First-principles data

(101) surface of α-cristobalite SiO2 with 4.9 Q³ silanols/nm², band of the antisymmetric C-H stretch of CH2 bonded to C and Ru (2 modes per cell) at the reacting site after the step O-H* + Ru(EtCp)(dmpd) → O-Ru(dmpd)* + EtCpH (dmpd = 2,4-dimethylpentadienyl), 1.6 nm² surface cell / r2SCAN+rVV10 (remark: the product may have lower forms) / mean length of the stretching bonds 1.087 Å / Cartesian force constant between the bond's two atoms (along the bond) 31.3 eV/Å²
hydroxylated h-La2O3(0001) slab carrying 10.0 OH groups per nm², band of the symmetric Hf-O stretch of O bonded to Hf and three La (mixed with the La-O stretch of O bonded to Hf and three La; one mode per cell) at the reacting site after the step O-H* + O-HfCl3* → (O)2HfCl2* + HCl (earlier: HfCl4 binds at O-H and loses Cl as HCl), 1.2 nm² surface cell / rev-vdW-DF2 (remark: one of several forms of this termination; the product may have lower forms) / mean length of the stretching bonds 2.013 Å
a-Si3N4 with 4.3 NH2 sites/nm² and 4.3 NH sites/nm², band of the antisymmetric N-H stretch of NH2 bonded to Si (the lower in wavenumber of 2 such; one mode per cell) at the reacting site after the step N-H* + SiMe3(NMe2) → N-SiMe3* + HNMe2, 1.2 nm² surface cell / PBEsol (remark: one small patch, and a learned potential made the glass; the product may have lower forms) / mean length of the stretching bonds 1.025 Å
bare Mo(110) surface, band of the Ti-Cl stretch of Cl bonded to Mo and Ti (one mode per cell) at the reacting site before the step TiCl3* → TiCl2* + Cl* (earlier: TiCl4 dissociates at its bond to Cl), 1.1 nm² surface cell / PBEsol / mean length of the stretching bonds 2.309 Å
amorphous InGaZnO4 with a surface OH density of 6.9 nm⁻², band of the W-O stretch of O bonded to Ga and W (mixed with the Ga-O stretch of O bonded to Ga and W; one mode per cell) at the reacting site after the step O-WF5* + H2O → O-WF4(OH)* + HF (earlier: WF6 binds at O-H and loses F as HF), 1.2 nm² surface cell / rev-vdW-DF2 (remark: one small patch, and a learned potential made the glass; the product may have lower forms) / mean length of the stretching bonds 1.813 Å
otherwise H-passivated (110) surface of Si, band of the Si-H stretch of SiH bonded to three Si (2 modes per cell) beside the reacting site before the step Ga(CH3)3(g) → Ga(CH3)2* + CH3* (at two bonded surface atoms (bare Si and bare Si)), 1.3 nm² surface cell / PBEsol / mean length of the stretching bonds 1.508 Å
surface-hydroxylated α-Al2O3(0001) with bridge-bonded OH at an areal density of 15.3 nm⁻², band of the Al-O stretch of OH bonded to two Al (mixed with the Al-O stretch of OH bonded to two Al and Ru; one mode per cell) at the reacting site after the step O-H* + Ru(EtCp)2 → O-Ru(EtCp)* + EtCpH, 1.4 nm² surface cell / r2SCAN+rVV10 (remark: the product may have lower forms) / mean length of the stretching bonds 1.826 Å / Cartesian force constant between the bond's two atoms (along the bond) 9.8 eV/Å²
bare Ru(0001) surface, band of the symmetric C-H stretch of CH3 bonded to three Ru (one mode per cell) at the reacting site after the step InMe3 → InMe2* + Me*, 1.0 nm² surface cell / r2SCAN+rVV10 (remark: the product may have lower forms) / mean length of the stretching bonds 1.117 Å / Cartesian force constant between the bond's two atoms (along the bond) 24.6 eV/Å²
bare Rh(111) surface, band of the symmetric Rh-O stretch of O bonded to C and three Rh (mixed with the skeletal bend at Rh bonded to O and 9 Rh; one mode per cell) at the reacting site before the step OMe* + H* → MeOH (earlier: MeOH dissociates at a bond to H), 1.0 nm² surface cell / PBEsol / mean length of the stretching bonds 2.125 Å
Ge(100)-(2×1), with one SH and one H on each dimer, and every SH on the same side of the row, band of the Ge-S stretch of SH bonded to Ge (3 modes per cell) at the reacting site before the step S-H* + Hf(NMe2)4 → S-Hf(NMe2)3* + HNMe2, 1.3 nm² cell / rev-vdW-DF2 / mean length of the stretching bonds 2.268 Å